Calculations on Co1 Fe1 Sn2 (P2/m) with DFT (r2SCAN) yield a formation energy E_f of the most favorable swap defect between two different elements of 0.12 eV. Calculations on Ti3Zn3N (Fd-3m) with DFT (r2SCAN) yield a formation energy E_f of the most favorable swap defect between two different elements of 3.15 eV. With DFT (r2SCAN), we obtain for tungsten digermanide (Pnma) a formation energy E_f of the most favorable swap defect between two different elements of 3.88 eV. With DFT (r2SCAN), we obtain for zinc blende gallium(III) antimonide a formation energy E_f of the most favorable swap defect between two different elements of 1.39 eV. Calculations on As1 In2 Na1 Se2 (I-4m2) with r²SCAN+rVV10 yield a formation energy E_f of the most favorable swap defect between two different elements of 1.33 eV. Calculations on BaCo2B2 (I4/mmm) with DFT (r2SCAN) yield a formation energy E_f of the most favorable swap defect between two different elements of 2.88 eV. With DFT (r2SCAN), we obtain for Al3 C1 Zr5 (P6₃/mcm) a formation energy E_f of the most favorable swap defect between two different elements of 1.53 eV. Calculations on Co1 Fe6 Si1 (P4/mmm) with DFT (r2SCAN) yield a formation energy E_f of the most favorable swap defect between two different elements of -0.21 eV. With r²SCAN+rVV10, we obtain for ordered Mg₀.₄Hg₀.₂Zn₀.₄Se (I-4m2) a formation energy E_f of the most favorable swap defect between two different elements of -0.04 eV. With DFT (r2SCAN), we obtain for Al2SbP (P-4m2) a formation energy E_f of the most favorable swap defect between two different elements of 3.40 eV. Calculations on Ga1 Sb1 Te1 Zn1 (R3m) (elements: metals) with r²SCAN+rVV10 yield a formation energy E_f of the most favorable swap defect between two different elements of 0.51 eV. With DFT (r2SCAN), we obtain for Gd1 O6 Sb1 Ti1 (Pna2₁) (elements: metals) a formation energy E_f of the most favorable swap defect between two different elements of 0.13 eV. Calculations on Cd2GeAs4 (Pnma) with DFT (r2SCAN) yield a formation energy E_f of the most favorable swap defect between two different elements of 0.72 eV. With DFT (r2SCAN), we obtain for ZrNiSi2 (Pbam) (elements: metals) a formation energy E_f of the most favorable swap defect between two different elements of 1.51 eV. With DFT (r2SCAN), we obtain for Mn2 Pd7 Sn3 (P-3m1) (elements: metals) a formation energy E_f of the most favorable swap defect between two different elements of 0.00 eV. With DFT (r2SCAN), we obtain for FeRh4Si2 (R-3m) a formation energy E_f of the most favorable swap defect between two different elements of 1.20 eV.